| formula | symmetry | case | method | remark | result |
|---|---|---|---|---|---|
| wurtzite GaN | P6_3mc | Fe_Ga-Be_i complex, most stable geometry for each charge state | r²SCAN | not checked against measurements | relaxation volume of the defect with charge 0 10.5 Å^3; dE_f/dε for biaxial strain in the (001) plane, tension positive, q = 0 -202 meV/%; rate of change of the formation energy with uniaxial-stress tensile strain along [100], q = 0, lowest value over orientations -68 meV/%; dE_f/dε for uniaxial stress ∥ [100] (ε > 0 in tension, q = 0, max. over orientations) -68 meV/% |
| α-Al2O3 | R-3c | C on O's site next to C on O's site, in its lowest form at each charge | r²SCAN | not checked against measurements | relaxation volume of the defect with charge 0 8.9 Å^3 |
| monoclinic Ga2O3 | - | Li_Ga-Ti_Ga complex, most stable geometry for each charge state | HSE | not checked against measurements | relaxation volume for q = +1, E_F at the VBM 4.7 Å^3; defect relaxation volume in charge state +1 at E_F = E_CBM 12.1 Å^3 |
| zincite (ZnO) | - | Re_Zn center, most stable geometry for each charge state | HSEsol | not checked against measurements | relaxation volume for q = +3, E_F at the VBM 17.2 Å^3; defect relaxation volume in charge state +3 at E_F = E_CBM 24.3 Å^3; biaxial strain coefficient of the formation energy ((001) plane, tensile strain positive) in charge state +3, Fermi energy at the valence-band maximum -266 meV/%; ∂E_form/∂ε for [100] uniaxial loading with free lateral relaxation, tensile strain positive, charge +3, Fermi energy at the VBM -73 meV/% |
| B1 TaC | - | Ni_Ta center | GGA-PBEsol | not checked against measurements | Ω_rel -0.6 Å^3; rate of change of formation energy with (001) in-plane biaxial tensile strain 23 meV/%; strain derivative of the defect formation energy under uniaxial tension along [100] 10 meV/% |
| diamond-cubic Ge | Fd-3m | Te on Ge's site, in its lowest form at each charge | r²SCAN | - | relaxation volume for q = +2, E_F at the VBM 19.2 Å^3; defect relaxation volume in charge state +2 at E_F = E_CBM 34.1 Å^3; biaxial strain coefficient of the formation energy ((001) plane, tensile strain positive) in charge state +2, Fermi energy at the valence-band maximum -112 meV/%; ∂E_form/∂ε for [110] uniaxial loading with free lateral relaxation, tensile strain positive, charge +2, Fermi energy at the VBM -55 meV/% |
| fcc Ni | - | Re_Ni-V_Ni complex, lowest-energy structure on the migration pathway | GGA-PBEsol | a rival form or path lies close; the same calculation in RPBE missed its lab check | Ω_rel 0.2 Å^3 |
| B3 AlAs | - | Si_Al-Te_As complex, most stable geometry for each charge state | r²SCAN | the pair may not be bound; not checked against measurements | relaxation volume for q = +2, E_F at the VBM 9.1 Å^3; defect relaxation volume in charge state +2 at E_F = E_CBM 2.8 Å^3; biaxial strain coefficient of the formation energy ((001) plane, tensile strain positive) in charge state +2, Fermi energy at the valence-band maximum -45 meV/%; dE_f/dε for uniaxial stress ∥ [110] (ε > 0 in tension, q = +2, E_F = E_VBM, min. over orientations) -25 meV/%; upper limit over orientations of the formation energy vs. tensile strain slope, uniaxial stress along [110], charge +2, Fermi energy at the valence band edge -19 meV/% |
| B1 N1 | F-43m | Be_B-Be_B complex, most stable geometry for each charge state | HSEsol | not checked against measurements | relaxation volume for q = -1, E_F at the VBM 5.3 Å^3; defect relaxation volume in charge state -1 at E_F = E_CBM 4.8 Å^3; lowest (most negative or least positive) strain derivative of the formation energy among defect orientations, (001) biaxial tension, charge state -1, Fermi level at the valence band maximum -248 meV/%; largest (most positive) strain derivative of the formation energy among defect orientations, (001) biaxial tension, charge state -1, Fermi level at the valence band maximum -138 meV/%; dE_f/dε for uniaxial stress ∥ [110] (ε > 0 in tension, q = -1, E_F = E_VBM, min. over orientations) -126 meV/%; upper limit over orientations of the formation energy vs. tensile strain slope, uniaxial stress along [110], charge -1, Fermi energy at the valence band edge -13 meV/% |
| A-type La2O3 | - | Al_La-Ge_La complex, most stable geometry for each charge state | HSE | depends on the cell's size; an unsure charge correction; not checked against measurements | relaxation volume for q = -3, E_F at the VBM 12.3 Å^3; defect relaxation volume in charge state -3 at E_F = E_CBM 9.8 Å^3 |
| ZnTe | F-43m | Sn on Zn's site, in its lowest form at each charge | r²SCAN | not checked against measurements | relaxation volume of the defect with charge 0 28.9 Å^3; dE_f/dε for biaxial strain in the (001) plane, tension positive, q = 0 -82 meV/%; strain coefficient of the formation energy for uniaxial stress along [110], tension positive, charge state q = 0 -41 meV/% |
| Al1 N1 Ti2 | P6_3/mmc | O_i center, ground-state configuration, O adjacent to 3 Al and 2 Ti | r²SCAN | rough, from a coarse k-mesh | Ω_rel 2.3 Å^3 |
| Si2 V1 | P6_222 | Br_i center, most stable configuration, Br on the site of a displaced Si atom, 5 V and 9 Si neighboring Br, host Si left off lattice positions | r²SCAN | rough, from a coarse k-mesh | Ω_rel 27.8 Å^3 |
| zinc-blende InP | F-43m | Be_In-V_P complex, most stable geometry for each charge state | DD-r2SCAN | - | relaxation volume for q = +2, E_F at the VBM 3.7 Å^3; defect relaxation volume in charge state +2 at E_F = E_CBM 31.8 Å^3; biaxial strain coefficient of the formation energy ((001) plane, tensile strain positive) in charge state +2, Fermi energy at the valence-band maximum -15 meV/%; dE_f/dε for uniaxial stress ∥ [110] (ε > 0 in tension, q = +2, E_F = E_VBM, min. over orientations) -21 meV/%; upper limit over orientations of the formation energy vs. tensile strain slope, uniaxial stress along [110], charge +2, Fermi energy at the valence band edge 6 meV/% |
| Nb | Im-3m | Mg on Nb's site next to a vacancy of Nb, in the lowest form on its migration path | RPBE | a rival form or path lies close; the same calculation in PBEsol missed its lab check | Ω_rel -5.2 Å^3 |
| wurtzite AlN | P6_3mc | Ca_Al-S_N complex, most stable geometry for each charge state | HSE | not checked against measurements | relaxation volume for q = +1, E_F at the VBM 23.6 Å^3; defect relaxation volume in charge state +1 at E_F = E_CBM 30.6 Å^3; biaxial strain coefficient of the formation energy ((001) plane, tensile strain positive) in charge state +1, Fermi energy at the valence-band maximum -440 meV/%; dE_f/dε for uniaxial stress ∥ [100] (ε > 0 in tension, q = +1, E_F = E_VBM, min. over orientations) -159 meV/%; upper limit over orientations of the formation energy vs. tensile strain slope, uniaxial stress along [100], charge +1, Fermi energy at the valence band edge -150 meV/% |